According to LAK + Landauer transport, B at the Σ11 (332)[1-10] symmetric tilt grain boundary in bcc Mo (interstitial, 4.3 solute atoms per nm²) (remark: the same calculation in r2SCAN missed its lab check on pure metals' clean boundaries; may not be converged) has a RA_doped − RA_clean of 0.179 fΩ m², an AR of 1.14 fΩ m², a mean electron reflectance of 56.8 % and an areal Landauer conductance of 0.4999 ×10¹⁵ S/m².
According to r2SCAN meta-GGA, wurtzite GaN with 12.5% Be on the cation sublattice compensated by V_N on 4.17% of N sites (unstressed single-domain crystal, disorder represented by a single Ga$_{42}$Be$_{6}$N$_{46}$ quasirandom cell) (remark: not checked against measurements) has a piezoelectric tensor component e$_{33}$ of 0.68 C m⁻², a piezoelectric tensor component e$_{31}$ of -0.39 C m⁻², a piezoelectric tensor component e$_{15}$ of -0.25 C m⁻² and an effective piezoelectric stress coefficient e$_{31}$,f of a clamped film of -0.56 C m⁻².